Calculated properties

ferroelectric orthorhombic ZrO₂(110)/fcc Pd(111) stack / r²SCAN+rVV10 (remark: this method missed its lab check) / out-of-plane static permittivity of the film's bulk crystal: 24.4 / electronic contribution to the film material's bulk dielectric constant along the normal: 5.11
Bi(0001) on MgWO4(010) (wolframite structure) / r²SCAN+rVV10 (remark: this method failed a lab check: a work of adhesion's change between two substrates) / interfacial work of separation: 0.28 J/m² / work of adhesion (capped at twice the metal surface energy): 0.28 J/m² / contact angle θ: 96 deg